Calculated properties

Wulff shape of cubic (fluorite, Fm-3m) CeO2, with water at a chemical potential of -1.5 eV from a free molecule's energy at 0 K, built from the faces (100), (110), (111) | r²SCAN+rVV10 (remark: not checked against measurements) | area share of the (111) faces 98 % | area share of the (100) faces 2 % | area share of the (110) faces 0.0 %
oxygen vacancy with incorporated hydrogen near the interface between amorphous Al2O3 and the amorphous InGa3Zn2O8 beneath it, a-InGa3Zn2O8 side of interface 1, d = 1.1 Å | HISS (remark: one site in one model; a metastable level in HSE06; the glass itself may hold the carrier; the passivant doesn't stay bonded at the defect; includes a wider rearrangement of the stack; the same calculation in HSE06 missed its lab check) | Fermi level above the amorphous InGa3Zn2O8 VBM at which charge states +2 and +1 have equal formation energy 3.04 eV
aqueous-phase reaction Si(SiH3)2(OH)-SiH3 + HF in the presence of HCl (Si–Si cleavage, Si cluster model), extra explicit H2O: 3, etchant: 1 mol/L, preassociated, mechanism: associative | ωB97M-V/SMD//B3LYP-D4 (remark: this method missed its lab check) | gas-phase electronic component of the free-energy barrier at 25 °C 61.0 kJ mol⁻¹ | continuum solvation contribution to the Gibbs energy of activation at 25 °C -6.9 kJ mol⁻¹ | ΔZPVE term in ΔG‡ (25 °C) 9.4 kJ mol⁻¹ | thermal enthalpy part of the Gibbs energy barrier at 25 °C 0.4 kJ mol⁻¹ | −TΔS‡ at 25 °C 53.2 kJ mol⁻¹
slab model of the monoclinic HfO2 (100) surface (P21/c, free-standing, 6 cation layers), with 1 adsorbed NH3 per face in a 27 Å² surface unit cell | r²SCAN on r²SCAN+rVV10 geometries (remark: not checked against measurements; sensitive to the arrangement of H) | absolute value of the vacuum-level discontinuity across the film 0.00 eV
As2Se3 [No. 12], F incorporated on the Se sublattice, Wyckoff position 4i, 3-fold coordinated by As, average bond length 2.64 Å | DD-RSH-CAM (remark: this method missed its lab check) | (+/-) defect level above the top of the valence band 0.58 eV | (+/-) defect level below the bottom of the conduction band 0.36 eV
bare α-Al2O3(0001), C atom (in CHO2; bonded to H and 2 O) of reacted HCOOH (split into CHO2 (on Al) and H (on O)), coverage 0.73 per nm² | PBEsol ΔSCF on r²SCAN+rVV10 geometries (remark: not checked against measurements; other products may be lower; less sure, as electrons probably drifted into a level that the hole pulls down) | E_B(C 1s) − E_B(C 1s of gaseous HCOOH, site bonded to H and 2 O) -2.24 eV
gas-phase dissociative electron attachment e⁻ + Si(NMe2)2(OiPr) → Si(NMe2)(OiPr) + NMe2⁻ | B2GP-PLYP-D3(BJ)//ωB97X-D3(BJ) (remark: not checked against measurements) | thermochemical onset at 0 K 1.43 eV
Si0.5Ge0.5(100), with OH on each dimer's Si and H on its Ge, on alternate sides of the row, reaction OH* + aniline → NHPh* + H2O, 1.22 nm² cell | HSE06-D3(BJ)//r²SCAN+rVV10 (remark: r2SCAN+rVV10 missed its lab check on barriers; one random arrangement of the alloy) | surface reaction barrier starting from the adsorbed state 1.54 eV | TS energy relative to separated reactants 0.71 eV
amorphous SiO2 with 4.1 OH per nm², bis(ethylcyclopentadienyl)ruthenium adsorbed on a full inhibitor layer of CF3COOH (bound by CF3COOH + OH* → C2O2F3* + H2O; 3.4 per nm²), less one molecule per cell,, 1.45 nm² cell | HSE06-D3(BJ)//r²SCAN+rVV10 (remark: not checked against measurements; one patch of a glass that a learned potential made; the slab has a lower form) | adsorption energy for molecular (undissociated) adsorption, negative if favourable -0.79 eV
O vacancy in the near-interface region of amorphous HfO2 on a single MoS2 layer, 3-coordinate site (bonded to Hf) in a-HfO2, 4.2 Å away from interface 1, electron chemical potential at the single-layer MoS2 VBM, O2 molecules as reservoir | r²SCAN+rVV10 (remark: one site in one model; a lower structure may be missing; not checked against measurements) | ΔE_f, charge state +2 1.70 eV
gas-phase reaction YH3 + H2O → YH2(OH) + H2 | r²SCAN-D4//PBE0-D3(BJ) (remark: not checked against measurements; the reactants first form a complex; the barrier from the reactants' complex may be much higher) | one-step activation enthalpy at 298 K relative to the separated reactants -124.9 kJ mol⁻¹
B-Ta2O5 [C2/c], interstitial W | DFT-HSE06 (remark: a lower state may be missing; an unsure finite-size correction; this method missed its lab check on levels) | no-phonon line energy for hole trapping by the defect in charge state +5 2.61 eV | reorganization energy for hole capture by the q = +5 defect 1.10 eV | average phonon energy for hole capture in charge state +5 77 meV | Huang–Rhys factor (lower bound) for hole capture in the +5 charge state 14.2 | classical barrier for nonradiative hole capture in charge state +5 0.53 eV | PL peak position for radiative hole capture by the +5 charge state 1.52 eV
formation of GeCl3SiClF2 from GeCl4 and SiF2 via gas-phase insertion | ωB97X-D3(BJ) | bond length r(Ge–Cl) (reactant 1, reacting bond) 2.11 Å | Ge-Cl Mayer BO (reacting bond, reactant 1) 1.12 | Hirshfeld atomic charge on germanium in reactant 1 0.42 e
the aqueous conversion of [Al(C2H3O2)(OH)(H2O)4]⁺ (octahedral, singlet, ligand bound by 1 carboxyl O) to [Al(C2H3O2)(OH)(H2O)3]⁺ (octahedral, singlet, ligand bound by 2 carboxyl O), balanced by liquid water; ligand, in any protonation state: acetate | LC-ωPBE-D3(BJ)/SMD//B3LYP-D4 with no outer waters (remark: not checked against measurements) | standard free energy change ΔG° at 25 °C -0.1 kJ mol⁻¹
Ru [P63/mmc], Cr on Ru's site | r²SCAN + defect scattering theory (remark: it's magnetic in only some functionals) | average residual resistivity per at.% over crystal directions, dilute limit 1.90 μΩ cm per at.% | dρ_0,a/dc (c → 0) 1.97 μΩ cm per at.% | specific residual resistivity along the c axis (dilute limit) 1.77 μΩ cm per at.%
HNEt2 adsorbed on bare TiN(100), molecular adsorption, coverage 0.86 nm⁻² | vdW-DF2 (remark: the same calculation in r2SCAN+rVV10 missed its lab check) | binding energy to the surface (negative if bound) -0.90 eV